Computed values

[ωB97M-V//ωB97X-D3(BJ)] gaseous Hf(EtCp), name: (ethylcyclopentadienyl)hafnium (remark: spin-contaminated): Hf 5d character of the vertically ionized orbital = 70 %, Hf 6s character of the vertically ionized orbital = 14 %, C 2p character of the vertically ionized orbital = 8 %, proportion of the orbital losing an electron on vertical ionization that is not described by the free atoms' occupied shells = 7 %, r_rms of the orbital vacated on vertical ionisation = 1.7 Å
[ωB97M-V//ωB97X-D3(BJ)] gaseous HfH2, name: hafnium dihydride (remark: spin-contaminated): Hf 5d character of the vertically ionized orbital = 50 %, Hf 6s character of the vertically ionized orbital = 40 %, proportion of the orbital losing an electron on vertical ionization that is not described by the free atoms' occupied shells = 8 %, r_rms of the orbital vacated on vertical ionisation = 1.7 Å
[ωB97M-V//ωB97X-D3(BJ)] gaseous HfCl2(OEt), name: dichloro(ethoxo)hafnium: Hf 5d character of the vertically ionized orbital = 59 %, Hf 6s character of the vertically ionized orbital = 34 %, proportion of the orbital losing an electron on vertical ionization that is not described by the free atoms' occupied shells = 7 %, r_rms of the orbital vacated on vertical ionisation = 1.6 Å
[ωB97M-V//ωB97X-D3(BJ)] gaseous Hf(NMe2), name: (dimethylamido)hafnium: Hf 5d character of the vertically ionized orbital = 88 %, proportion of the orbital losing an electron on vertical ionization that is not described by the free atoms' occupied shells = 9 %, r_rms of the orbital vacated on vertical ionisation = 1.4 Å